Computed values

formula, symmetry, case, functional, remark, result
wurtzite GaN, -, "Mg–B complex (Mg_{Ga}–B_{Ga}), charge 0, spin 1/2, about C1 symmetry, nucleus: N with 4 Ga at 1.94 to 1.96 Å, 2.97 Å from the atom with the most spin", HSE06, -, ¹⁴N isotropic hyperfine coupling constant 4.37 MHz; dipolar hyperfine coupling T of ¹⁴N (A∥ = A_iso + 2T) 2.45 MHz; e²Qq/h (¹⁴N) 0.17 MHz; EFG asymmetry parameter η 0.66; ∫(ρ↑ − ρ↓) dV over the atom's Voronoi cell 0.043 electrons; PAW-sphere s spin population of the atom 0.002 electrons
amorphous phase of In-Ga-Zn-O with 3:1:2 cation stoichiometry, -, "O atom (neighbours Zn at 1.98 Å (which has 4 O), Ga at 2.01 Å (5 O), In at 2.14 Å (5 O), In at 2.37 Å (4 O); 2.31 Å from the defect) at an O vacancy with one H 4.0 Å away (charge -1; as H on metal; the missing O was bonded to 2 In and 2 Zn; the metals nearest to the vacant site are In at 1.3 Å, In at 1.7 Å, In at 2.8 Å, Zn at 3.8 Å and Ga at 3.8 Å)", r²SCAN, "not checked against measurements; a learned potential made the glass; metals trap two of the electrons, and in HSE06 such forms are almost never as stable as charge +1; without the cell's charged background, about 0.2 eV higher per unit of positive charge; with the core hole its sign may differ", "O 1s binding energy shift without final-state effects, relative to the O average in the defect-free film -0.65 eV; O 1s binding energy shift without final-state effects, relative to the same atom in the absence of the defect -0.63 eV"
monoclinic HfO2, P21/c, "Nb on Hf's site next to Si on Hf's site, charge -1, spin 1, about C1 symmetry, nucleus: Hf with 7 O at 2.04 to 2.26 Å, 3.57 Å from the atom with the most spin", PBEsol on HSE06 geometries, -, ∫(ρ↑ − ρ↓) dV over the atom's Voronoi cell 0.008 electrons
pristine molybdenum (110) substrate, -, "C atom (bonded to 3 H and N) of intact adsorbed MeNH2, 0.89 nm⁻² coverage", r2SCAN on r2SCAN+rVV10 geometries, -, "ground-state q_Bader(C) 0.31 e; Q_Bader of C (final state, incl. core-hole charge) -0.82 e; core-hole-induced increase in the adsorbate's Bader electron count (overestimates CT) 0.41"
gaseous Al(NH2), -, name: amidoaluminium, binary-encounter-Bethe (BEB) theory on G0W0 levels//ωB97X-D3(BJ), not checked against measurements, total electron ionization cross section at 10 eV 0.471 Å²; total electron ionization cross section at 12 eV 1.31 Å²; total electron ionization cross section at 15 eV 2.37 Å²; total electron ionization cross section at 20 eV 3.91 Å²; total electron ionization cross section at 30 eV 5.64 Å²; total electron ionization cross section at 50 eV 6.64 Å²
gaseous NiF2, -, 10 Pa in N₂ diluent (100 Pa), unimolecular rate theory on CCSD(T)//PBE0-D3(BJ), the same calculation in ωB97M-V missed its lab check on main-group rates; the program warned about an electronic state; a large T1 diagnostic, "lg(k_upper / s⁻¹) at 100 °C, one-step unimolecular decomposition, sum over channels -59.1; lg(k_upper / s⁻¹) at 200 °C, one-step unimolecular decomposition, sum over channels -44.3; lg(k_upper / s⁻¹) at 300 °C, one-step unimolecular decomposition, sum over channels -34.7; lg(k_upper / s⁻¹) at 400 °C, one-step unimolecular decomposition, sum over channels -28.0"
Ia-3 In₂O₃ with 4.8×10²⁰ Br atoms/cm³ occupying 1.04% of the O positions, -, "periodic charge-neutral doping, pristine r2SCAN lattice constants, SOC not included", r²SCAN, not checked against measurements, energy shift upon doping of the lowest component of the split valence band maximum -0.026 eV; spectral weight of the lowest VBM-derived level 82 %; shift caused by doping in the second lowest of the levels split from the top of the valence band 0.040 eV; spectral weight in the next-to-lowest level arising from valence band edge splitting 15 %
Ti on Si's site near the interface of pseudomorphic Si0.75Ge0.25 on Si(001), -, "d = 2.0 Å into Si from interface 1, 4 bonded Si neighbours", HSE06, one site in one model; shallow levels aren't counted, "q(E_F = E_VBM), Si₀.₇₅Ge₀.₂₅ 0.00 e; lowest-energy charge state with the Fermi level at the Si₀.₇₅Ge₀.₂₅ CBM -1 e"
aqueous half-reaction [TiOCl3(OH)]²⁻ + H2O + H⁺ + e⁻ ⇌ [TiCl3(OH)2(H2O)]²⁻, -, -, LC-ωPBE-D3(BJ)/SMD//B3LYP-D4 with no outer waters, the same calculation in ωB97M-V/SMD missed its lab check; the method's mean absolute error on like measurements is 0.44 V, standard redox potential (vs. SHE) -0.20 V
"GaN with dual cation substitution by Sr (4.17%) and Zr (4.17%) in the layered-hexagonal (h-BN-type) phase, layers held planar", -, "fully relaxed, single Ga₄₄Sr₂Zr₂N₄₈ SQS", r2SCAN+rVV10, -, effective number of nearest neighbors of Ga 3.6; average bond length l_av of Ga 1.951 Å; effective number of nearest neighbors of Sr 4.7; average bond length l_av of Sr 2.352 Å; effective number of nearest neighbors of Zr 4.5; average bond length l_av of Zr 2.109 Å
amorphous In-Ga-Zn oxide (In:Ga:Zn = 1:3:2), -, "O atom (bonded to 2 Ga and 2 Zn; to 2 Ga and 1 Zn without the defect; 3.77 Å from the defect) at interstitial H (charge -1; as a hydroxyl; nearest metals Zn at 2.3 Å, Zn at 2.4 Å, Ga at 2.6 Å, In at 2.6 Å and In at 3.0 Å)", r²SCAN, "not checked against measurements; a learned potential made the glass; metals trap two of the electrons, and in HSE06 such forms are almost never as stable as charge +1; without the cell's charged background, about 0.2 eV higher per unit of positive charge; with the core hole its sign may differ", "O 1s binding energy shift without final-state effects, relative to the O average in the defect-free film 0.09 eV; O 1s binding energy shift without final-state effects, relative to the same atom in the absence of the defect 0.14 eV"
4H-SiC, -, "Si–Mg complex (Si_{C}–Mg_{Si}), 4H polytype, charge +3, spin 1/2, on the quasi-cubic site of C and the quasi-cubic site of Si, about Cs symmetry, nucleus: Si with 3 C at 1.86 to 1.89 Å, 3.25 Å from the atom with the most spin", HSE06, the isotropic part lacks core polarization, ²⁹Si isotropic hyperfine coupling constant 39.2 MHz; anisotropic HF interaction constant b for ²⁹Si (defined by A∥ = a + 2b) 7.75 MHz